Calculated properties

- Cr adatom on Cu(110): r2SCAN+rVV10 energy change on exchange with a surface atom -0.066 eV
- 4H-CSi, substitutional P impurity at the Si site complexed with a Si monovacancy (P_Si–V_Si), 4H polytype, charge -2, C1 but nearly Cs symmetry, local vibrational mode: the highest of 3 found about its light atoms, mainly a stretch of C-P: DFT-r2SCAN isotopic shift Δω in the harmonic approximation (¹³C relative to ¹²C at a site 1.69 Å from the P of the defect) -26.9 cm^-1
- N diffusion into the Mo(111) surface, weakest-bound atom of a 5.8 atoms/nm² N adlayer (3 per supercell), from its preferred adsorption site to its preferred subsurface site in the top 2.15 Å, others still adsorbed: rev-vdW-DF2 (remark: not checked against measurements) overall ΔE‡ (no ZPE correction) 2.54 eV, zero-point vibrational energy (ZPVE) correction to the barrier height 0.01 eV, pre-exp. factor (300 °C) 4.3e+12 s⁻¹
- MoSi2 (I4/mmm), unsupported (101) film with a thickness of 1.19 nm, made, 12-atomic-layer slab, both surfaces Si-terminated, unrelaxed spacing of 0.99 Å to the subsurface Mo layer, ordered N adlayer (7.4 atoms/nm²) on the top surface, T = 300 K, transport along [1-1-1]: RPBE on rescaled r2SCAN geometries (remark: not checked against measurements; partly reconstructed from the ideal cut) width-normalized ballistic conductance 4.47 G₀/nm, specific ballistic conductance Gb/A 0.289 ×10¹⁵ S/m², ballistic conductance per unit area normalised by its bulk value 1.99, conductivity ratio σ/σ_bulk assuming equal, constant relaxation times 0.851, ballistic conductance relative to the clean film along the same crystal direction 0.708
- aqueous cleavage of the Zn-O bond of Zn(OH)(H2O)2-OZn(OH)(H2O)2 (a cluster model of an oxide of In, Ga, Zn or Sn, such as IGZO or ITO) by NH2OH (by its O), 3 additional explicit waters, etchant concentration 1 mol L⁻¹, via initial coordination of the entering ligand to the metal, not the lowest route located: LC-ωPBE-D3(BJ)/SMD//B3LYP-D4 (remark: this method missed its lab check; the metal has fewer neighbors than in many solids, so may react far more easily than its film; the metal may hold too few waters; ωB97M-V's barriers on metals are below measured ones; forms with a further bridge, which can be much lower, were left out) Gibbs energy of activation at 25 °C taken as the largest increase from the reactants or any preceding minimum 34.2 kJ mol⁻¹
- N5Ta4 (I4/m), Be_i diffusion: DFT-r2SCAN Q_Bader(Be), lowest-energy state 1.74 e, magnetic moment of Be in the lowest-energy state 0 μB, ΔV_rel (ground state) 2.1 Å^3, d_min(Be-N) in the lowest-energy configuration 1.72 Å
- fluorinated (-111) facet of m-ZrO2 carrying 18.0 F per square nanometre, reaction Zr* + 4 F* + 4 SiCl4(g) → Zr vacancy + ZrCl4(g) + 4 SiFCl3(g) at a top Zr atom (originally bonded to 6 F; already out on the surface, 6.4 Å from its lattice site), rebuilt surface, 1.33 nm² simulation cell: HSE06-D3(BJ)//r2SCAN+rVV10 (remark: r2SCAN+rVV10 missed its lab check on which materials etch; the surface has many rebuilt forms, and lower ones may exist; the surface is metastable, as it has a lower form) overall reaction energy per atom removed 1.28 eV
- breaking of the germanium-germanium bond in GeH2(GeH3)-GeH3 (a molecular model of germanium) by the HF2⁻ ion in water, 6 more waters included explicitly, 1 mol dm⁻³ etchant, proceeds directly with no adduct: ωB97M-V/SMD//B3LYP-D4 (remark: this method missed its lab check; rough, as its top isn't a saddle; ωB97M-V's barriers for Ge and SiGe are far above those from measured etch rates) gas-phase electronic contribution to ΔG‡ at 25 °C 117.6 kJ mol⁻¹, continuum solvation contribution to ΔG‡ at 25 °C -13.9 kJ mol⁻¹, ΔZPVE term in ΔG‡ (25 °C) -1.3 kJ mol⁻¹, thermal enthalpy correction to ΔG‡ (excluding ZPE) at 25 °C 2.7 kJ mol⁻¹, −TΔ‡S (25 °C) 48.0 kJ mol⁻¹
- θ-Al2O3 (C2/m), Pt migration by the interstitial mechanism, path: the lowest for long-range travel along one line, charge +2: DFT-HSE06 (remark: a rival form or path lies close; not checked against measurements) lowest principal component of the activation elastic dipole tensor, transition state minus the orientation average of the ground state (positive if the crystal expands) -20.7 eV, second-largest eigenvalue of the migration dipole tensor P_sad − ⟨Pgs⟩, ground state averaged over its orientations, positive sign for dilation -7.0 eV, highest principal value of the activation elastic dipole tensor (saddle point minus orientation-averaged ground state, positive for expansion) 13.5 eV
- amorphous oxide with a metal composition of In:Ga:Zn = 2:1:2, Zn atom (bonded to 5 O at 2.01 to 2.16 Å), defect-free quenched configuration #5: LAK on r2SCAN geometries (remark: such values missed their lab check; a learned potential made the glass) ⁶⁷Zn C_Q 17.4 MHz
- cleavage of the Si-C bond in Si(OH)3-C6H5 by aqueous HF, a cluster model for as-deposited and plasma-treated low-k dielectrics, 3 more waters included explicitly, 1 mol dm⁻³ etchant, proceeds directly with no adduct: B3LYP-D4/C-PCM (remark: this method missed its lab check) Gibbs free energy at 25 °C of the upper point relative to the lower point (points taken from the ωB97M-V barrier) 111.0 kJ mol⁻¹
- RhCl(PF3)2 adsorbed on the Rh(211) surface precovered with 7.9 × 10^14 NH/cm², supercell area of 1.78 nm²: r2SCAN+rVV10//rev-vdW-DF2 (remark: the same calculation in rev-vdW-DF2 missed its lab check on clean surfaces; an adsorbed state may be short-lived; it may split as it lands; the slab's lower magnetic state isn't used) binding energy to the surface (negative if bound) -2.61 eV
- α-cristobalite SiO2(101) with 4.9 NH2 per nm², etch step (*O)3Si(NH2) + H2O(g) → (*O)3Si(OH) + NH3(g) (H2O replacing NH2), cell area 1.63 nm²: RPBE//r2SCAN+rVV10 (remark: not checked against measurements; a better way to the gas may need less; the surface is metastable, as it has a lower form) desorption energy E_des of the volatile product -0.03 eV
- amorphous oxide with a metal composition of In:Ga:Zn = 1:4:1, O atom (bonded to 1 In, 1 Ga and 1 Zn; 3.62 Å from the defect) at an O vacancy (charge 0; the missing O was bonded to 1 In, 1 Ga and 1 Zn; nearest metals Ga at 1.5 Å, In at 1.8 Å, Zn at 2.5 Å, Ga at 3.3 Å and Ga at 3.5 Å): HSE06 on r2SCAN geometries (remark: such values missed their lab check; a learned potential made the glass) ¹⁷O quadrupole coupling C_Q (eQV_zz/h) -4.78 MHz
- uncovered (111) face of iridium, band of the skeletal bend at C bonded to Co, Ir and O (mixed with the Ir-C stretch of C bonded to Co, Ir and O; skeletal bend at Co bonded to six C and three Ir; the highest in wavenumber of 3 such; one mode per cell) at the reacting site after the step CoCp(CO)2 → Co(C5H5)(CO)* + CO*, 1.0 nm² surface cell: r2SCAN+rVV10 (remark: the product may have lower forms) relative contribution of the named vibration to the band 32 %
- aqueous conversion of [CaBr(H2O)6]⁺ (capped octahedral, singlet) to [CaBr(H2O)5]⁺ (octahedral, singlet), equation balanced using liquid H2O: LC-ωPBE-D3(BJ)/SMD//B3LYP-D4 with no outer waters (remark: not checked against measurements) standard free energy change ΔG° at 25 °C -5.8 kJ mol⁻¹
- GaAs(110) with one OH on each top Ga and one H on each top As, etch step *Ga + *AsH + HF(g) + NH3(g) → *Ga-F + *AsH-H + NH3(g) (HF splitting its H-F bond over Ga and AsH, with NH3 as the proton's relay), 1.35 nm² supercell: rev-vdW-DF2//r2SCAN+rVV10 (remark: not checked against measurements; a better way to the gas may need less; other bonds change too; the surface is metastable, as it has a lower form) desorption energy of the product molecule 0.70 eV
- SiO2 film on (1-100)-oriented 4H-SiC, interstitial C (charge +2; 5.2 Å into the amorphous SiO2 from the interface; nearest its centre are C at 0.0 Å, O at 1.1 Å and Si at 2.0 Å) in a stack: PBEsol on HSE06 geometries (remark: atoms' shifts narrowly missed their lab check; one small model of the interface; atoms move off their sites) defect-induced O 1s core-level binding-energy shift without final-state effects, for an individual atom 1.1 Å from the defect centre 5.52 eV, defect-induced Si 2p core-level binding-energy shift without final-state effects, for an individual atom 2.0 Å from the defect centre 1.84 eV, defect-induced O 1s core-level binding-energy shift without final-state effects, for an individual atom 2.7 Å from the defect centre 1.98 eV, change in O 1s binding energy on introducing the defect (initial-state model, single atom, lower in value of 2 kinds of site 2.8 Å from the defect centre) 1.65 eV, defect-induced initial-state O 1s binding-energy shift for one atom 2.8 Å from the defect center (higher-valued of 2 site types at that distance) 1.79 eV, defect-induced O 1s core-level binding-energy shift without final-state effects, for an individual atom 3.1 Å from the defect centre 1.45 eV
- bare monoclinic ZrO2(-111), band of the symmetric Hf-O stretch of O bonded to Hf and two Zr (mixed with the skeletal bend at Zr bonded to seven O; one mode per cell) at the reacting site after the step HfCl3* → HfCl2* + Cl* (earlier: HfCl4 dissociates at its bond to Cl), 1.3 nm² cell: DFT-PBEsol (remark: not checked against measurements; the product may have lower forms) infrared intensity per cell for polarization perpendicular to the surface 89 km/mol
- zinc-blende GaP (F-43m), interstitial As, charge -1, no free-carrier scattering, 1e20 defects/cm³: PBEsol (partly with r2SCAN force constants) + T-matrix and Boltzmann transport (remark: the same calculation in r2SCAN missed its lab check on dopants that give free carriers; the defect's scattering is probably a little low; from a small supercell, whose images affect the defect strongly) defect contribution to the mean phonon scattering rate at 0.5 THz 0.26 ns⁻¹, defect contribution to the mean phonon scattering rate at 1 THz 11 ns⁻¹, defect contribution to the mean phonon scattering rate at 1.5 THz 190 ns⁻¹, defect contribution to the mean phonon scattering rate at 2 THz 150 ns⁻¹, defect contribution to the mean phonon scattering rate at 3 THz 91 ns⁻¹
- amorphous TiSi2O6, one Ar atom, at one cell's bottleneck, in a ring of 2 Ti, 4 Si and 6 O atoms, centred 2.19 Å from the nearest atom of the undisturbed glass, closest contact Ar to O 2.67 Å, at the transition state: r2SCAN+rVV10 (remark: a learned potential made the glass; bonds of the glass change) QTAIM charge of Ar -0.01 e, max. glass-atom displacement 0.71 Å, energy cost of deforming the glass 0.51 eV
- clean Ag(111) single-crystal surface, ordered monolayer of the phosphonic acid C6H2F5O3P (R-PO(OH)2 → RPO3H* + ½ H2, R = pentafluorophenyl), molecules packed at 3.97 per nm², 2 to a cell: rev-vdW-DF2 (remark: this kind of calculation missed its lab check) height of the monolayer's topmost atom above that of the uncoated surface, excluding hydrogen atoms 8.7 Å
- Si-doped InGaZnO4 (R3m, 4% of Ga sites, 4.9×10²⁰ cm⁻³), crystal with separate Ga and Zn layers, neutral dopants in a periodic supercell, undoped r2SCAN lattice parameters, without SOC: LAK on r2SCAN geometries (remark: not checked against measurements) EV(doped) − EV(undoped) with the host cores aligned -0.020 eV, band-unfolding weight of the VBM state 96 %, fraction of the valence band edge state on silicon 0.0 %, doping-induced conduction band edge shift (aligned at the host cores) -0.025 eV, conduction-band-edge spectral weight after doping 100 %, fraction of the conduction band edge state on silicon 0.5 %
- a-InZnO (In:Zn = 1:2), O atom (of a hydroxyl; neighbours Zn at 1.96 Å (which has 4 O), Zn at 2.00 Å (5 O), In at 2.20 Å (6 O); H at 0.993 Å; 0.99 Å from the defect) at two interstitial H from a split H2 (charge 0; as one H on metal and a hydroxyl; the metals nearest to either H are Zn at 1.6 Å, Zn at 2.4 Å, Zn at 2.4 Å, Zn at 2.5 Å and In at 2.6 Å): LAK ΔSCF on r2SCAN geometries (remark: a learned potential made the glass) EB(O 1s) − ⟨EB(O 1s, defect-free film)⟩ 1.68 eV